With transition-state theory on r2SCAN+rVV10, we obtain for the reaction [C4H11O2Si]* + Mo(CO)6 → [C4H11O2Si]Mo(CO)5* + CO at a full inhibitor layer of butyltrihydroxysilane (bound by Si(nBu)(OH)3 + H* → SiC4H11O2* + H2O; 2.8 per nm²), less one molecule per cell, on amorphous SiO₂ with 4.1×10¹⁴ OH/cm² (lateral cell area 1.45 nm², under 10 Pa of gas) (remark: not checked against measurements; one patch of a glass that a learned potential made; the slab has a lower form; with estimated vibrations) a log10 of the net rate per site in s⁻¹, ignoring competing reactions (150 °C) of -7.3, a log10 of the net rate per site in s⁻¹, ignoring competing reactions (250 °C) of -5.9 and a log10 of the net rate per site in s⁻¹, ignoring competing reactions (350 °C) of -4.9.